Calculated properties

Within hybrid DFT (HSE06), rhombohedral Cu₂Sb₃ (R3̄c) is found to have a density of states within about 0.2 eV of the Fermi level of 0.305 states/eV per atom.

A vanadium atom occupying a niobium lattice site in trigonal NbMoSeTe₃ (P3m1) (site fraction 1/4) was studied in r2SCAN+rVV10, where its lattice constant a equals 3.553 Å, its lattice constant c equals 13.83 Å, its mean distance from the doped site to its 6 nearest neighbours equals 2.652 Å and its change in volume per atom equals -0.692 %.